We ran r2SCAN meta-GGA on an O atom (bonded to 1 In, 1 Ga and 1 Zn; 3.37 Å from the defect) at interstitial H (charge -1; as H on metal; nearest metals Zn at 1.6 Å, Ga at 1.9 Å, Zn at 2.7 Å, Zn at 3.0 Å and Zn at 3.6 Å) in amorphous InGaZnO4 (remark: not checked against measurements; a learned potential made the glass; usually not the lowest form at this charge; without the cell's charged background, about 0.2 eV higher per unit of positive charge; with the core hole its sign may differ) and found that its initial-state O 1s binding-energy shift (relative to its element's mean in the defect-free film) is -0.32 eV and its initial-state O 1s binding-energy shift (relative to the same atom without the defect) is 0.05 eV.